Simulation summary

Mo(110)/m-HfO<sub>2</sub>(010)/Mo(110) MIM structure with 5.6 added oxygen atoms per nm², O atom (bonded to 3 Hf at 2.07 to 2.13 Å; 2.3 Å from the defect's centre; 3.7 Å into the monoclinic HfO2(010) from the electrode's outer plane) at an O vacancy (1.7 Å into the monoclinic HfO2(010) from the electrode's outer plane) in a stack by LAK ΔSCF on r2SCAN geometries (remark: atoms' shifts narrowly missed their lab check; one small model of the interface; the oxide's binding energies are probably too high) -> Fermi-level-referenced O 1s binding energy (calibrated with one measured line) 530.88 eV
bare Pt(111), ordered monolayer of the phosphonic acid C6H7O3P (R-PO(OH)2 → RPO3H* + ½ H2, R = phenyl), 4.28 molecules per nm², 2 per cell by rev-vdW-DF2 (remark: this kind of calculation missed its lab check; such changes were mostly too negative) -> overlayer-induced change in work function ΔW -2.19 eV
elementary step CH<sub>2</sub>CHNCH<sub>2</sub>* + * → CH<sub>2</sub>NCHCH* + H* on Ni<sub>2</sub>Al<sub>3</sub>(10-11) with Al termination by optB88-vdW//rev-vdW-DF2 (remark: the same calculation in rev-vdW-DF2 missed its lab check) -> activation barrier relative to the adsorbed reactant 1.26 eV, apparent activation barrier, referenced to the gas-phase reactant -2.03 eV
gaseous GaMe(NHtBu), name: (tert-butylamido)(methyl)gallium by binary-encounter-Bethe (BEB) theory on G0W0 levels//ωB97X-D3(BJ) (remark: this method missed its lab check) -> maximum total electron-impact ionization cross section 21.2 Å²
adlayer of atomic Al on Al/Cu-terminated η2-CuAl(001) (axes b < c < a), slab cell with a surface area of 1.23 nm² by rev-vdW-DF2 -> eΦ at an adsorbate coverage of 6.5 per nm² 4.21 eV, average QTAIM (Bader) charge per adsorbate at 6.5 nm⁻² 0.24 e, eΦ at an adsorbate coverage of 8.1 per nm² 4.19 eV, average QTAIM (Bader) charge per adsorbate at 8.1 nm⁻² 0.24 e, eΦ at an adsorbate coverage of 10.6 per nm² 4.23 eV, average QTAIM (Bader) charge per adsorbate at 10.6 nm⁻² 0.18 e
gas-phase negative ion formation via e⁻ + WHCl<sub>5</sub> → WCl<sub>5</sub> + H⁻ by CCSD(T)//ωB97X-D3(BJ) (remark: not checked against measurements) -> thermochemical threshold at 0 K 0.63 eV
O vacancy in the near-interface region of amorphous Al<sub>2</sub>O<sub>3</sub> on a single MoS<sub>2</sub> layer, within a-Al<sub>2</sub>O<sub>3</sub>, 5.3 Å beyond interface 2, first shell of 3 Al by HSE06+D3(BJ) (remark: one site in one model; a metastable level; this method missed its lab check; includes rebonding) -> unrelaxed 0 → +1 transition level above the valence band of monolayer MoS<sub>2</sub> 0.23 eV, Franck-Condon shift in the final state of the 0 → +1 charge transition 1.90 eV, ΔQ (+1/0) 7.3 amu^½ Å
amorphous In-Ga-Zn-O (In:Ga:Zn = 4:1:1), O atom (bonded to 1 In and 2 Zn; 3.40 Å from the defect) at an O vacancy (charge 0; the missing O was bonded to 2 In and 1 Ga; nearest metals In at 1.3 Å, In at 1.9 Å, Ga at 2.6 Å, Zn at 3.1 Å and In at 3.9 Å) by HSE06 on r2SCAN geometries (remark: such values missed their lab check; a learned potential made the glass) -> nuclear quadrupole coupling constant C_Q of ¹⁷O 5.71 MHz
gaseous MnCp(CO)(NCMe), name: (acetonitrile)(carbonyl)(cyclopentadienyl)manganese by PBE0-D3(BJ)//ωB97X-D3(BJ) (remark: not checked against measurements; a ground state's spin is unsure; the ion may have a lower form) -> adiabatic electron affinity EA_ad (anion undergoes rearrangement) 1.13 eV
the reaction SiCl4* → SiCl3* + Cl* on Ni-terminated δ-Ni2Si(100) (axes b < a < c) precovered with 7.6 O per nm², 1.05 nm² cell by rev-vdW-DF2 (remark: the layer has a lower arrangement that the search missed; the surface itself rearranges; counts from the reactant's rearranged layer; may include a further rebuilding of the surface) -> stretched Si-Cl bond length in the TS geometry (bond breaking) 2.18 angstrom, absolute value of the transition-state imaginary frequency, frozen slab 59 1/cm, net QTAIM charge on the adsorbate in the transition state -0.02 e, zero-point energy correction to the forward activation energy -0.02 eV
α-cristobalite SiO<sub>2</sub>(101) with a single-silanol density of 4.9 nm⁻², band of the Hf-O stretch of OH bonded to Ga and Hf (mixed with the skeletal bend at Ga bonded to two C and two O; one mode per cell) at the reacting site after the step Hf-O-H* + GaMe3 → Hf-O-GaMe2* + CH4 (earlier: HfCl4 binds at O-H and loses Cl as HCl, then H2O replaces the grafted group's Cl with OH, releasing HCl (three times)), 1.6 nm² per periodic cell by PBEsol (remark: such values missed their lab check in r2SCAN+rVV10; the product may have lower forms) -> band position (harmonic approximation) 552 1/cm
ruthenium (P6<sub>3</sub>/mmc), under [2-1-13] uniaxial tensile stress by r2SCAN (remark: past the first instability in r2SCAN) -> true stress at 7.5% tensile strain 28.6 GPa, true stress at 8.8% tensile strain 30.6 GPa, true stress at 10% tensile strain 31.9 GPa, true stress at 11.1% tensile strain 32.1 GPa, true stress at 12.5% tensile strain 31.6 GPa, true stress at 15% tensile strain 25.7 GPa
bixbyite indium oxide (Ia-3), C–Sn defect pair (C<sub>O</sub>–Sn<sub>In</sub>), charge 0, spin 1/2, on the In site with 6 O at a mean 2.18 Å, about C1 symmetry, nucleus: In with 1 C at 2.15 Å and 5 O at 2.19 to 2.29 Å, 2.15 Å from the atom with the most spin by DD-PBE0 on HSE06 geometries (remark: the isotropic part lacks core polarization) -> A<sub>iso</sub>(¹¹⁵In) -151 MHz, ¹¹⁵In anisotropic HF coupling A<sub>aniso</sub> (A∥ = A<sub>iso</sub> + 2A_aniso) 6.47 MHz
Pd monomer on bare TiC(100) by RPBE (remark: the same calculation in r2SCAN+rVV10 missed its lab check on metal adatoms) -> atomic adsorption energy with respect to the isolated atom (negative means binding) -2.542 eV
a-InZnO (In:Zn = 2:1), 9 O atoms (those within 4 Å of the defect) at interstitial H (charge -1; as H on metal; nearest metals Zn at 1.9 Å, In at 2.0 Å, Zn at 2.1 Å, Zn at 2.8 Å and In at 3.3 Å) by r2SCAN (remark: not checked against measurements; a learned potential made the glass; usually not the lowest form at this charge; without the cell's charged background, about 0.2 eV higher per unit of positive charge) -> average initial-state O 1s core-level binding energy shift relative to the same atoms in the defect-free structure -0.19 eV
Ir(111)-supported Mg5 cluster, not reacted with the substrate by PBEsol (remark: the same calculation in r2SCAN+rVV10 missed its lab check) -> energy difference between heaped or upright and flat-lying structures (former minus latter) 1.22 eV
diffusion of the Ni self-interstitial along the coincidence interface of Si-terminated NiSi2(111) with O-terminated α-quartz SiO2(0001), 7:4 lattice match, 19.1° rotation, strains of 2.4% and 2.4% in SiO<sub>2</sub> by r2SCAN (remark: this method missed its lab check; an idealized interface) -> barrier height for diffusive migration along [-101] 1.83 eV, barrier height for diffusive migration along [1-21] 1.83 eV
a regular As-As bond near the interface of Al2O3 on As-terminated GaAs(001), 1.5 Å into the GaAs from interface 2, the lower As-terminated (001) face of GaAs against Al2O3, total charge 0, reaction: among the atoms of As-As + H2, a step that breaks As-As, As-H, As-H, O-Al and Al-H and forms As-H, As-H and As-H by r2SCAN+rVV10 (remark: one path at one site in one model; not checked against measurements) -> E<sub>IS</sub> − E(site⁰) − E(H<sub>2</sub>, gas) 0.08 eV, energy of the reaction-path end point relative to the neutral site and H<sub>2</sub> at infinite separation -0.24 eV
NbC (Fm-3m), In on C's site, rich limits set by the pure elements or spontaneous vacancies, ignoring other compounds by r2SCAN (remark: not checked against measurements) -> dissolution energy of In from bulk In (Nb-rich) 6.99 eV, dissolution energy of In from bulk In (C-rich) 7.06 eV
a-InZnO (In:Zn = 5:1), O atom (bonded to 2 In and 2 Zn; 2.95 Å from the defect) at an O vacancy (charge +2; the missing O was bonded to 2 In and 1 Zn; nearest metals Zn at 2.3 Å, In at 2.3 Å, In at 2.5 Å, Zn at 3.0 Å and Zn at 3.1 Å) by r2SCAN (remark: such values missed their lab check; a learned potential made the glass) -> nuclear quadrupole coupling constant C_Q of ¹⁷O 1.46 MHz, electric-field-gradient (EFG) asymmetry η 0.16
Zn<sub>2</sub>SnO<sub>4</sub> (P<sub>4122</sub>), with 12.5% of Zn replaced by Hf (3.1 × 10^21 cm^-3), uncharged dopants in a regular array, each next to 6 oxygen atoms, r2SCAN lattice as before doping, point symmetry 1 at the dopant, SOC ignored by TASK on r2SCAN geometries (remark: not checked against measurements; another form is close in energy, and other methods may prefer it) -> CB group velocity divided by that of the pristine host, corrected for supercell folding and taken at the level one electron per impurity atom would reach 0.91, unfolded conduction-band spectral weight at the Fermi level expected for one electron per dopant 62 %, projection of the conduction band onto Hf atoms at the Fermi energy for one electron per dopant atom 5.3 %, replaced-atom character of the undoped conduction band at the energy corresponding to a filling of one electron per dopant 1.6 %
surface reaction SiH<sub>2</sub>Cl<sub>2</sub>* → SiH<sub>2</sub>Cl* + Cl* on NiSi (111), Ni/Si-terminated, carrying 6.9 Cl per nm² beforehand, slab cell with a surface area of 1.16 nm² by RPBE//rev-vdW-DF2 (remark: the clean surface's value is doubtful; it binds differently on the clean surface) -> transition-state destabilization relative to the clean surface, both energies referenced to the gas (positive = less stable) 1.67 eV
a-GaZnO (Ga:Zn = 1:1), Zn atom (bonded to 4 O; 3.30 Å from the defect) at an O vacancy with one H 3.9 Å away (charge -1; as H on metal; the missing O was bonded to 3 Ga; the metals nearest to the vacant site are Ga at 1.3 Å, Ga at 1.5 Å, Zn at 1.8 Å, Zn at 3.2 Å and Zn at 3.3 Å) by LAK on r2SCAN geometries (remark: such values missed their lab check; a learned potential made the glass; metals trap two of the electrons) -> nuclear quadrupole coupling constant C_Q of ⁶⁷Zn 16.4 MHz
silicon dangling bond back-bonded to three O atoms with an S atom added, near the interface of SiO<sub>2</sub> on silicon(110), 4.3 Å deep in a-SiO<sub>2</sub>, measured from interface 2 by HSE06 (remark: one site in one model; the site was built around H, so may be tight; a lower structure may be missing; not checked against measurements) -> S binding energy at fixed charge state q = 0 (free-atom reference, positive = bound) 3.48 eV, S binding energy at fixed charge state q = -1 (free-atom reference, positive = bound) 4.83 eV, E<sub>bind</sub> (isolated S atom reference, E<sub>F</sub> = E<sub>VBM</sub>(Si), > 0 if bound) 2.63 eV, E<sub>b</sub> vs. free S atom (E<sub>F</sub> at Si midgap, positive if bound) 3.19 eV, dissociation energy to release a free S atom with the Fermi level at the CBM of Si (positive if bound) 3.94 eV
the reaction Ru(C6H6)(chd)* → Ru(cyclo[CH2CHCHCHCHCH])(C6H6)* + H* on Al-terminated RuAl(100) precovered with 22.3 Ru per nm², 1.61 nm² cell, chd: 1,3-cyclohexadiene by harmonic transition-state theory on RPBE//rev-vdW-DF2 (remark: the barrier may be far too high, as the path may not begin at the reactant's lowest pose; the saddle has no imaginary mode on a rigid slab; the program warned about an electronic state; the search may have missed a lower arrangement of the layer; DFT didn't follow the whole path; may be too fast, as any rise to the separated fragments isn't counted) -> log10 of the reactive sticking probability at 300 °C 0.0
reaction Al(C2H5)3* → Al(C2H5)2* + C2H5* on Al/Ni-terminated NiAl(110) precovered with 3.0 (EtCp) per nm², slab cell with a surface area of 1.64 nm² by harmonic transition-state theory on RPBE//rev-vdW-DF2 (remark: it may split as it lands; may be too fast, as any rise to the separated fragments isn't counted; the reactant is unbound in this method, so this means little) -> log₁₀ of the forward rate constant k<sub>f</sub> (s⁻¹) at 200 °C -3.7, log₁₀ of the forward rate constant k<sub>f</sub> (s⁻¹) at 300 °C -1.2, log₁₀ of the forward rate constant k<sub>f</sub> (s⁻¹) at 400 °C 0.5
beta-gallium oxide, Ca–Fe defect pair (Ca<sub>Ga</sub>–Fe<sub>Ga</sub>), charge -1, spin 5/2, on the Ga site with 6 O at a mean 2.00 Å and the Ga site with 6 O at a mean 2.00 Å, about C1 symmetry, nucleus: O with 2 Ga at 1.82 to 1.92 Å and 1 Fe at 1.98 Å, 1.98 Å from the atom with the most spin by PBEsol on HSE06 geometries (remark: the sign means little, as η is near 1) -> ¹⁷O nuclear quadrupole coupling e²Qq/h 3.82 MHz
bare WC(0001), ending in W, ordered monolayer of the phosphonic acid C8H19O3P (R-PO(OH)2 → RPO3H* + ½ H2, R = octyl), Γ = 4.55 molecules nm⁻², 1/cell by BEEF-vdW on rev-vdW-DF2 geometries (remark: this kind of calculation missed its lab check; such changes were mostly too negative) -> overlayer-induced change in work function ΔW -2.79 eV
second transition state of In-O bond breaking during aqueous etching of In<sub>2</sub>O<sub>3</sub> with HF (modeled by the InCl<sub>2</sub>(H<sub>2</sub>O)-OIn(OH)<sub>2</sub>(H<sub>2</sub>O) cluster), 3 further explicit waters, etchant at 1 mol/L, a path on which the metal first binds the new group; at this point: In-O breaks by ωB97M-V/SMD//B3LYP-D4 -> WBI of the In–O bond to the leaving group 0.06, partial charge on the central In from IAO population analysis 1.35 e, intrinsic atomic orbital (IAO) charge of the departing oxygen -0.90 e
gaseous CuCl, name: copper monochloride by ωB97M-V//ωB97X-D3(BJ) -> electron affinity (adiabatic) 1.28 eV
F* on Si-terminated tetragonal WSi<sub>2</sub>(112) pre-covered with 12.1 F nm⁻², slab cell with a surface area of 1.24 nm² by optB88-vdW//rev-vdW-DF2 (remark: the same calculation in rev-vdW-DF2 missed its lab check on clean surfaces; the surface itself rearranges; the layer has a lower arrangement that the search missed; the search may have missed a lower arrangement of the layer; may include a further rebuilding of the surface) -> adsorption energy, with more negative values meaning stronger binding -4.84 eV, shift in adsorption energy vs. the clean surface (positive if weaker) 0.79 eV
TiN(111)/o-Hf<sub>0.5</sub>Zr<sub>0.5</sub>O<sub>2</sub>/TiN(111) capacitor with 5.6 excess O atoms/nm², O atom (bonded to 2 Ti at 2.02 Å and 2 Zr at 2.08 to 2.80 Å; 2.3 Å from the defect's centre; 1.4 Å outside the electrode's outer plane that the polarization points away from) at interstitial F (2.1 Å into the orthorhombic Hf0.5Zr0.5O2 from the electrode's outer plane that the polarization points away from) in a stack by LAK ΔSCF on r2SCAN geometries (remark: atoms' shifts narrowly missed their lab check; one small model of the interface; the oxide has a head-to-head domain wall) -> ΔE<sub>B</sub>(O 1s) relative to the same atom in the defect-free system -0.75 eV